At the r²SCAN level, Sn<sub>2</sub>TiZr [Pmn2<sub>1</sub>] (biaxial ε<sub>∥</sub> = -0.75%, (010) plane) shows a maximum distance from Zr to its first-shell neighbors of 3.266 Å and an out-of-plane strain ε<sub>⊥</sub> for the (010) orientation of 1.007 %.